Task: estimate the PBEsol on rescaled r2SCAN geometries result for interstitial He in Ni3Al (Pm-3m) (under 1 bar of He, if no compound forms) (remark: not checked against measurements; run without spin, though r2SCAN would give the crystal moments).
Answer: log10 of the solubility in He atoms per host atom (100 °C) -61.5, log10 of the solubility in He atoms per host atom (400 °C) -36.7 and log10 of the solubility in He atoms per host atom (800 °C) -25.2